First-principles data

PET-OMat-S (machine-learned potential) gives HfAuAg2 (I4/mmm, no. 139) a V/N of 18 Å³/atom.
TASK predicts that ZnSiN2 (zinc silicon nitride) (R-3m, no. 166) (+0.5% uniaxial strain along [0001]) has a calculated smallest direct gap of 4.273 eV.
PBEsol gives YCs2BiSeS3 (Pm, no. 6) a total (electronic + ionic) dielectric constant of 21.
r²SCAN-L gives CsAuC2 (P42/mmc, no. 131) a ΔEf of 0.0 eV atom⁻¹.
HSE06 predicts that Er3InO (Pm-3m, no. 221) has a calculated band gap of 0.0 eV.
PBEsol gives K2SrO2 (P-3m1, no. 164) (remark: without LO-TO splitting) a highest-frequency Γ mode without LO–TO splitting of 366 1/cm.
PBEsol+D3(BJ) predicts that RbMg4P2As (P4/mmm, no. 123) has a second-order elastic constant C33 of 52.14 GPa, a second-order elastic constant C44 of 12.93 GPa and a νH of 0.234.
r2SCAN predicts that In4HgSeTe2 (P2/m, no. 10) (at 4 GPa) (remark: without LO-TO splitting) has a highest-frequency Γ mode without LO–TO splitting of 144 1/cm.
LDA predicts that Sr2BaIn (P4mm, no. 99) has a ΔEf of -0.2 eV atom⁻¹.
PBEsol gives Mg2STe (I-42d, no. 122) a Hill-averaged shear modulus GH of 14.45 GPa, a Hill Young's modulus EH of 39.27 GPa, a second-order elastic constant C11 of 57.26 GPa, a second-order elastic constant C12 of 40.79 GPa and a second-order elastic constant C13 of 41.03 GPa.
BEEF-vdW gives Sr2ScNbO6 (Fm-3m, no. 225) (remark: doubtful) a harmonic average of the effective mass of holes over crystal directions of 1.376 mₑ.
r2SCAN gives BaPdGe3 (I4mm, no. 107) (remark: without LO-TO splitting) a highest-frequency Γ mode without LO–TO splitting of 202 1/cm.